Calculated properties

Q: What does r²SCAN give for Ta (Im-3m) (in shear on (123) along [-1-11], other stresses relaxed)?
A: The elastic strain energy per atom at a shear strain of 1.4% is 0.6 meV per atom, the elastic strain energy per atom at a shear strain of 3.5% is 3.8 meV per atom, the elastic strain energy per atom at a shear strain of 7% is 15.5 meV per atom, the elastic strain energy per atom at a shear strain of 10.5% is 33.8 meV per atom and the elastic strain energy per atom at a shear strain of 14% is 55.8 meV per atom.